CaAuAl in P4/nmm, tetragonal
functional: r²SCAN
permittivity at 633 nm (ε1): 3.2
permittivity at 633 nm (ε2): 15